At the PBEsol ΔSCF on HSE06 geometries level, a Si atom (bonded to 1 H at 1.47 Å, 1 O at 1.66 Å and 2 Si at 2.37 to 2.38 Å; bonded to the added H; 2.6 Å into the Si from the interface) at a regular Si-Si bond with added H and OH (charge 0; 0.6 Å into the Si from the interface) in a stack of atomistic model 2 of SiO$_{2}$ on the (001) surface of silicon (remark: atoms' shifts narrowly missed their lab check; one small model of the interface; the frozen core made Si's shifts 12% too large in test molecules) shows a change in the same atom's Si 2p binding energy on introducing the defect of -0.03 eV, an initial-state component of the Si 2p CLS vs. the same atom in the defect-free cell of -0.32 eV and a final-state component of the Si 2p CLS vs. the same atom in the defect-free cell of 0.29 eV.
According to HSE06 ΔSCF, a Si atom (bonded to 4 C at 1.70 to 1.90 Å; bonded to the added C; 4.0 Å into the 4H-SiC from the interface at the C face (000-1) of 4H-SiC) at interstitial C (charge -2; 5.9 Å into the 4H-SiC from the interface at the C face (000-1) of 4H-SiC) in a stack of SiO$_{2}$ on the basal planes of 4H-SiC (remark: atoms' shifts narrowly missed their lab check; one small model of the interface; includes a wider rearrangement of the stack; atoms move off their sites; the frozen core made Si's shifts 12% too large in test molecules) has a change in the same atom's Si 2p binding energy on introducing the defect of -2.01 eV.
According to HSE06 ΔSCF on r2SCAN geometries, a tin substitutional adjacent to a silicon self-interstitial in diamond cubic Si (space group Fd$\bar{3}$m) (charge +2, atom: Si with 9 Si at 2.47 to 2.83 Å and 1 Sn at 2.84 Å, part of the defect) (remark: such values missed their lab check; one k-point can split like atoms by about 0.3 eV; the frozen core may make Si's shifts 10 to 20% too large) has a Si 2p binding energy shift with respect to the pristine bulk of 2.08 eV.